Simulation summary

Formula; Case; Method; Remark; (+3/+2) charge transition level above the VBM of amorphous InGa₃Zn₂O₈ [eV]
N substituting for O near the a-HfO₂/a-InGa₃Zn₂O₈ interface; at a depth of 0.6 Å in amorphous InGa₃Zn₂O₈ from interface 1; TASK; "one site in one model; includes a wider rearrangement of the stack; the same calculation in HSE06 missed its lab check"; 1.68